First-principles data

tetragonal Hf2ZrGeO8 [I-42m, #121] by PBEsol → wavenumber of the lowest-lying optical phonon at the Brillouin zone centre (negative if imaginary) 90.35 1/cm, average lattice thermal conductivity at 300 K 3.145 W/m-K, basal-plane (⊥ c) lattice thermal conductivity at T = 300 K 3.411 W/m-K, lattice contribution to the c-axis thermal conductivity at 300 K 2.614 W/m-K, average lattice thermal conductivity of the isotopically pure crystal at 300 K 3.155 W/m-K
Mg2BiPO6 [Cmcm] by PBEsol+D3(BJ) (remark: doubtful: it includes the strain energy of another functional's geometry) → E_f -2.36 eV per atom
orthorhombic BaPdZn2Ga [Imm2, #44], 2 GPa by LDA → electronic DOS in a window of about ±0.2 eV centered on the Fermi energy 0.499 states/eV per atom
HfPtSSe3 [P3m1], +4.5% biaxial strain in the (0001) plane by rVV10 → E_strain 40.32 meV/atom, avg. in-plane stress (+ = tension) 5.824 GPa
monoclinic Sr6Te4SSe [C2/m, #12] by optB88-vdW (remark: doubtful: it includes the strain energy of another functional's geometry) → E_f -1.98 eV per atom
tetragonal Mg2GaSn [I4/mmm, #139] by LDA → wavenumber of the lowest-lying optical phonon at the Brillouin zone centre (negative if imaginary) 94.52 1/cm
monoclinic TaW4Mo [Pm, #6] by r2SCAN → electronic DOS in a window of about ±0.4 eV centered on the Fermi energy 0.397 states/eV per atom, frequency of the highest optical mode at Γ in the computed cell 262.9 1/cm
orthorhombic VFeRhPt [Pmmm, #47] by PET-OMat-S (machine-learned potential) → wavenumber of the lowest-lying optical phonon at the Brillouin zone centre (negative if imaginary) 96.94 1/cm
trigonal Cd4HgZnTe6 [P3m1, #156] by HSE06 → calculated minimum direct band gap 1.073 eV
tetragonal MoNb2Si2 [P4/mbm, #127] by LDA → calculated energy band gap 0.00 eV
cubic TaCu2In [Fm-3m, #225], (110)-plane biaxial strain: +1% by LDA → electronic DOS in a window of about ±0.2 eV centered on the Fermi energy 0.517 states/eV per atom, average electron speed at the Fermi level 3.372 10⁵ m/s
IrIn6 [P4/mmm], +3% biaxial strain in the (110) plane by LDA → electronic DOS in a window of about ±0.2 eV centered on the Fermi energy 0.485 states/eV per atom
monoclinic In5P2As2Sb [Cm, #8] by r2SCAN → wavenumber of the lowest-lying optical phonon at the Brillouin zone centre (negative if imaginary) 42.21 1/cm
Sc2AgAl [P4/mmm], on the lattice of Sc2CuAl by r2SCAN → mean nearest-neighbor separation 2.873 Å, ⟨dNN⟩ (Ag site, 8-fold coordination) 2.872 Å
orthorhombic Sr2AgAuNi2Si4 [C222, #21] by SevenNet-l3i5 (machine-learned potential) → Voigt–Reuss–Hill shear modulus 30.43 GPa, polycrystalline Young's modulus (Hill) 81.40 GPa, ν_VRH 0.338, speed of sound (longitudinal, polycrystalline) 4.413 km/s, transverse elastic wave velocity in the polycrystal 2.186 km/s, Debye temperature from elastic constants 276.1 K
monoclinic Fe2CoSi [C2/m, #12] by PBEsol+DMFT → maximum long-time d-shell magnetic moment in the paramagnetic phase 1.599 μB, instantaneous d-shell moment (maximum over sites) 2.216 μB, m*/m_band 3.584
trigonal BaMgO2 [P3_121, #152] by PBEsol (remark: without LO-TO splitting) → ω_max(Γ) 625 1/cm
trigonal CaLaIr [P3m1, #156], fixed SrLaIr cell by r2SCAN → mean nearest-neighbor separation 2.851 Å, ⟨dNN⟩ (Ca site, 3-fold coordination) 2.930 Å
trigonal Sc6O [P-31m, #162] by TPSS → atomic volume 20.6 A^3/atom
Cu2TiF6 [P-31m] by r2SCAN (remark: doubtful) → CBM effective mass 4.02 m0
trigonal Rb2AgRhH6 [P-3m1, #164], (0001) plane strained biaxially by -4.5%, remaining dimensions unchanged by PBEsol (remark: without LO-TO splitting) → ω_max(Γ) 1838 1/cm
orthorhombic ZrSe [Cmcm, #63] by r2SCAN → E_f -1.46 eV per atom
rhombohedral WAg5 [R32, #155] by EAM (force field) → wavenumber of the lowest-lying optical phonon at the Brillouin zone centre (negative if imaginary) 68.56 1/cm
triclinic Na2CdZn3AlGaSe8 [P1, #1] by PBEsol → wavenumber of the lowest-lying optical phonon at the Brillouin zone centre (negative if imaginary) 39.55 1/cm, one-third of the trace of the high-frequency dielectric tensor 6.233, isotropically averaged refractive index n(λ → ∞) 2.497
trigonal Mg3Mn2HgS6 [P3m1, #156] by PBEsol (remark: not the ground state; doubtful) → CBM effective mass 0.28 m0
monoclinic CsRbThPbS4 [P2/m, #10] by MS0 → CBM effective mass 0.81 m0
hexagonal LaPdSi [P-6m2, #187], uniaxial strain ε = -2.4% along [1-100] by LAK → electronic DOS in a window of about ±0.2 eV centered on the Fermi energy 0.615 states/eV per atom, average electron speed at the Fermi level 4.609 10⁵ m/s, E_strain 3.369 meV/atom, uniaxial stress σ (positive in tension) -1.946 GPa
orthorhombic NbPt2 [Immm, #71] by rev-vdW-DF2 → E_f -0.73 eV per atom
NbPdGe [P63mc] by r2SCAN → ρλ figure of merit for c-axis transport 12.69 10⁻¹⁶ Ω m²
tetragonal NaLiSe [P4/nmm, #129] by PBEsol (remark: doubtful) → directionally averaged hole effective mass (harmonic mean) 0.566 m0
orthorhombic CsTlInNbTe4 [I222, #23] by DD-r2SCANH → calculated energy band gap 1.97 eV
rhombohedral K3Ag3Sb2 [R-3m, #166] by PBEsol (remark: without LO-TO splitting) → ω_max(Γ) 206 1/cm